Computed values

Calculations on SrPb3Po4 (Pm-3m) with vdW-DF-C09 (remark: without LO-TO splitting) yield a top optical phonon of 130 cm⁻¹.

With rVV10, we obtain for C5FeSe5 (C2/c) (remark: without LO-TO splitting) a top optical phonon of 1171 cm⁻¹.

With PET-MAD-S 1.6 (machine-learned potential), we obtain for Sc3InGa2Al4As10 (C2) (remark: without LO-TO splitting) a top optical phonon of 380 cm⁻¹.

With MACE-MPA-0 (machine-learned potential), we obtain for In3Y3RhCuZn (P-62c) (remark: without LO-TO splitting) a top optical phonon of 186 cm⁻¹.

Calculations on Nb4GeC3 (P6_3/mmc) with PET-OMAD-S (machine-learned potential) (remark: without LO-TO splitting) yield a top optical phonon of 648 cm⁻¹.

With GFN1-xTB (tight binding), we obtain for Cu8Si (I4/mmm) (remark: without LO-TO splitting) a top optical phonon of 184 cm⁻¹.

With MACE-MPA-0 (machine-learned potential), we obtain for Fe8Li3ZnGe4 (I4/mmm) (remark: without LO-TO splitting) a top optical phonon of 461 cm⁻¹.

Calculations on NbRhCoCu (F-43m) with MACE-MPA-0 (machine-learned potential) (remark: without LO-TO splitting) yield a top optical phonon of 209 cm⁻¹.